Task: estimate the r2SCAN-D4//ωB97X-D3(BJ) result for gaseous SeOCl2 (name: dichlorooxoselenium) (remark: not checked against measurements).
Answer: vertical ionisation energy (VIE) 10.93 eV, AIE 10.76 eV, vertical EA 0.93 eV and anion vertical electron detachment energy (VEDE) 4.14 eV

Task: estimate the B2GP-PLYP-D3(BJ)//ωB97X-D3(BJ) result for gaseous PbOCl2 (name: dichlorooxolead) (remark: not checked against measurements).
Answer: vertical ionisation energy (VIE) 10.44 eV, AIE 10.07 eV, vertical EA 2.49 eV and adiabatic electron affinity 3.94 eV

Task: estimate the CCSD(T)//ωB97X-D3(BJ) result for gaseous MoF5(OH) (name: pentafluoro(hydroxo)molybdenum) (remark: not checked against measurements).
Answer: vertical ionisation energy (VIE) 13.77 eV, AIE 11.83 eV and adiabatic electron affinity 3.80 eV

Q: What does ωB97M-V//ωB97X-D3(BJ) give for gaseous HfCp(OH)3 (name: (cyclopentadienyl)trihydroxohafnium) (remark: not checked against measurements)?
A: The vertical ionisation energy (VIE) is 9.06 eV and the AIE is 8.26 eV.

Task: estimate the CCSD(T)//ωB97X-D3(BJ) result for gaseous YF (name: yttrium monofluoride) (remark: not checked against measurements).
Answer: vertical ionisation energy (VIE) 6.73 eV and vertical EA 0.28 eV

Task: estimate the r2SCAN-D4//ωB97X-D3(BJ) result for gaseous InH3(SMe2) (name: (dimethyl sulfide)trihydridoindium) (remark: not checked against measurements).
Answer: vertical ionisation energy (VIE) 9.11 eV, adiabatic electron affinity (AEA) with the anion as a loose complex of fragments 0.44 eV and vertical detachment energy of the anion (weakly bound fragments) 3.50 eV

Task: estimate the PBE0-D3(BJ)//ωB97X-D3(BJ) result for gaseous ZrCpH (name: (cyclopentadienyl)hydridozirconium) (remark: not checked against measurements).
Answer: vertical ionisation energy (VIE) 6.18 eV, AIE 5.96 eV and vertical EA 0.54 eV

Task: estimate the PBE0-D3(BJ)//ωB97X-D3(BJ) result for gaseous Si(tBu)Cl3 (name: (tert-butyl)trichlorosilane) (remark: not checked against measurements).
Answer: vertical ionisation energy (VIE) 10.14 eV, AIE 9.25 eV and anion vertical electron detachment energy (VEDE) 2.31 eV

Q: What does B2GP-PLYP-D3(BJ)//ωB97X-D3(BJ) give for gaseous ZrCpF3 (name: (cyclopentadienyl)trifluorozirconium) (remark: not checked against measurements)?
A: The vertical ionisation energy (VIE) is 9.87 eV, the AIE is 9.31 eV, the adiabatic electron affinity is 0.13 eV and the anion vertical electron detachment energy (VEDE) is 1.03 eV.

Q: What does PBE0-D3(BJ)//ωB97X-D3(BJ) give for gaseous GaF2(OH) (name: difluoro(hydroxo)gallium) (remark: not checked against measurements)?
A: The vertical ionisation energy (VIE) is 12.73 eV, the AIE is 11.78 eV, the vertical EA is 0.45 eV, the adiabatic electron affinity is 1.40 eV and the anion vertical electron detachment energy (VEDE) is 2.74 eV.

Task: estimate the ωB97M-V//ωB97X-D3(BJ) result for gaseous VCl3(SMe) (name: trichloro(methanethiolato)vanadium) (remark: not checked against measurements).
Answer: vertical ionisation energy (VIE) 9.13 eV, AIE 8.94 eV, vertical EA 3.16 eV and anion vertical electron detachment energy (VEDE) 4.08 eV

Task: estimate the r2SCAN-D4//ωB97X-D3(BJ) result for gaseous SnMe3Et (name: ethyltrimethyltin) (remark: not checked against measurements).
Answer: vertical ionisation energy (VIE) 8.77 eV and AIE 7.86 eV